When monoclinic LaGa₃O₆ in C2/c, monoclinic is calculated with HSE06 hybrid DFT, the magnetic moment per atom is 0.00 μB/atom.
When hexagonal ScHfInN in P6₃mc, hexagonal is calculated with GGA-PBEsol, the bulk modulus K is 131 GPa.
When Y2Ir2O7 in Fd-3m is calculated with r2SCAN meta-GGA, the largest atom-resolved magnetic moment is 0.50 μB, the volume magnetization μ0M is 0.18 T, the magnitude of the spin polarisation P at the Fermi energy is 88 % and the E(lowest non-FM order) − E(FM) is 7 meV per magnetic atom.
We ran r2SCAN+rVV10 on Rb4Mg3Hg3Te8 in I222 and found that its energy above the lowest-energy combination of other phases is 17 meV/atom.
We ran r2SCANh on rhombohedral NaY₂MgIrH₁₂ in R3m, rhombohedral and found that its theoretical VBM–CBM gap is 3.40 eV.
When orthorhombic Ge₂B₂As₄O₁₃ in Pba2, orthorhombic is calculated with HSE06 hybrid DFT, the theoretical smallest direct band-gap energy Eg,dir is 5.66 eV, the theoretical Eg^SOC is 5.66 eV, the density ρ is 3.02 g/cm³ and the energy above the lowest-energy combination of other phases is 22 meV/atom.
When Sc3Sb2S in P-3m1 is calculated with r2SCAN+rVV10, the density ρ is 5.07 g/cm³, the energy above the lowest-energy combination of other phases is 59 meV/atom, the atomisation energy per atom is 4.97 eV/atom and the density of states at the Fermi level is 0.31 per eV per atom.
We ran Boltzmann equation in the hybrid HSE06 on monoclinic CuMg₅O₆ in C2, monoclinic (temperature: 300) (remark: without scattering by spins) and found that its HSE06 lattice thermal conductivity κ_lat at 300 K, averaged over x, y and z is 16.9 W/(m·K).
When cubic Ni₂BeSi in Fm3̄m, cubic is calculated with r2SCAN meta-GGA, the electrical resistivity due to phonon scattering at 300 K in the direction of highest conductivity, calculated with r²SCAN is 7.90 μΩ-cm, the r2SCAN electrical resistivity anisotropy ratio (max/min) is 1.00, the ρph(77 K) from Ziman's formula with r2SCAN is 1.02 μΩ-cm, the temperature coefficient of resistivity (TCR) due to electron-phonon scattering at 300 K is 0.386 % per K, the Drude momentum relaxation time at T = 300 K calculated with r²SCAN is 10.6 fs and the intraband plasma energy at the r2SCAN level is 7.64 eV.
When ZrNb4 in C2/m is calculated with r2SCAN meta-GGA, the density ρ is 8.13 g/cm³, the energy above the lowest-energy combination of other phases is 65 meV/atom, the atomisation energy per atom is 6.19 eV/atom and the density of states at the Fermi level is 1.51 per eV per atom.
When rhombohedral ScRh(BO₃)₂ in R3̄, rhombohedral (temperature: 300, grain: 1000) is calculated with r2SCAN meta-GGA, the largest principal value of the r2SCAN BTE lattice thermal conductivity tensor at 300 K is 29.08 W/(m·K), the average lattice thermal conductivity κL at 300 K without isotope scattering (Boltzmann transport equation, r2SCAN) is 26.27 W/(m·K), the fractional four-phonon contribution to the inverse lifetime of heat-carrying phonons at 300 K from Boltzmann transport theory at the r2SCAN level is 2.8 %, the thermal-conductivity-weighted median phonon mean free path at 300 K from r2SCAN BTE calculations is 71.5 nm, the r2SCAN phonon thermal conductivity in the a direction at 300 K from Boltzmann transport theory is 29.08 W/(m·K) and the BTE-calculated b-direction phonon thermal conductivity κph at 300 K in r2SCAN is 29.08 W/(m·K).
We ran r2SCAN meta-GGA on orthorhombic Ta₈MoGa₂Sn in Cccm, orthorhombic and found that its modulus of elasticity in shear is 45 GPa and its modulus of elasticity in tension is 124 GPa.
When ScZr5Be2B10 in Amm2 is calculated with r2SCAN meta-GGA, the ρλ product is 17.1 10⁻¹⁶ Ω m², the best-axis resistivity scaling figure of merit ρ0 × λ is 13.9 10⁻¹⁶ Ω m², the resistivity–mean free path product along the least favorable axis is 29.5 10⁻¹⁶ Ω m² and the spin polarization of the current (negative for minority spin) is 0.00 %.
When the rhombohedral trifluorosulfonium tetrafluoroborate(011̄5) surface in R3, rhombohedral is calculated with r2SCAN+rVV10, the surface energy γ is 0.15 J/m^2.
When orthorhombic Zn₄H₂SCl₄ in Cmc2₁, orthorhombic is calculated with r2SCAN meta-GGA, the bulk modulus K is 23 GPa.
We ran r2SCAN meta-GGA on cubic Zr₃NbNi₂ in Fd3̄m, cubic (spin-orbit: if heavy) and found that its logarithmic average phonon frequency ω_log in r2SCAN, including any spin-orbit correction is 12.5 meV, its intrinsic London penetration depth from r²SCAN, with any correction for spin-orbit coupling is 139 nm, its clean-limit coherence length is 8 nm, its superconducting gap variation across the Fermi surface (r2SCAN, SOC-corrected where applicable) is 25 % and its product λ⟨ω²⟩ of EPC constant and mean square phonon frequency in r2SCAN, with any SOC correction is 258 meV².
When orthorhombic Rb₇NbBi₂Sb₂ in Imma, orthorhombic is calculated with r2SCAN+rVV10, the modulus of elasticity in shear is 5 GPa and the modulus of elasticity in tension is 13 GPa.
When trigonal MgTiAs₂O₆ in P3m1, trigonal is calculated with r2SCAN meta-GGA, the bulk modulus K is 93 GPa.
When the tetragonal Li₂Ti₃Pd₂AuIn₃(114) surface in I4̄m2, tetragonal is calculated with r2SCAN meta-GGA (remark: may be polar), the surface energy γ is 1.53 J/m^2.
When the tetragonal LuCuAl₄(114) surface in I4/mmm, tetragonal is calculated with r2SCAN meta-GGA, the surface energy γ is 1.34 J/m^2.
We ran r2SCAN, for the best-conducting or the mean polarisation on trigonal Na₂LuS₂ in P3̄m1, trigonal and found that its photon energy at which the interband ε2 reaches 1 for the best-conducting or the mean polarization is 0.57 eV and its lowest plasmon excitation energy (polarization-averaged or polarized along the best-conducting direction) is 1.52 eV.
We ran Boltzmann equation in PET-OMat, on a structure that the potential relaxed and DFT didn't on KAgFe2O4 in P-3m1 (temperature: 300) and found that its off-diagonal share of the lattice thermal conductivity at 300 K in an MLIP-based BTE calculation is 3.23 %, its τ_4ph⁻¹/τ_tot⁻¹ for heat-carrying phonons at T = 300 K (machine-learned potential, Boltzmann equation) is 6.3 %, its phonon mean free path at which the normalized cumulative κL reaches 0.5 (BTE with an MLFF, T = 300 K) is 27.3 nm, its κph(300 K) along a from Boltzmann transport with a machine-learned force field is 11.30 W/(m·K), its lattice thermal conductivity κb at 300 K from BTE calculations with an ML potential is 11.30 W/(m·K) and its MLIP-based BTE lattice thermal conductivity along c at 300 K is 5.65 W/(m·K).
When rhombohedral BaCeAs₂ in R3̄m, rhombohedral (temperature: 600, bands: hse06, doping: 21) is calculated with Boltzmann transport at a constant relaxation time (r2SCAN's bands fitted to HSE06's, with spin-orbit coupling), the Seebeck coefficient at 600 K and an electron concentration of 10²¹ cm⁻³ in the constant relaxation time approximation is -214 μV/K, the conductivity effective mass m*c at 600 K for an electron concentration of 10²¹ cm⁻³ is 5.30 m_0, the Fermi surface complexity factor at an electron concentration of 10²¹ cm⁻³ and 600 K is 1.0, the n-type PF_max (600 K, τ = 10 fs) is 24.4 μW/(cm K²), the doping-optimised n-type power factor along the most favourable axis at 600 K for a 10 fs scattering time is 33.4 μW/(cm K²) and the ratio of the maximum n-type power factor along the best axis to the worst-axis power factor at the same carrier concentration and 600 K is 5.1.
We ran r2SCAN meta-GGA on the tetragonal Zn₂SnSiAs₄(100) surface in I4̄, tetragonal and found that its surface energy γ is 0.79 J/m^2.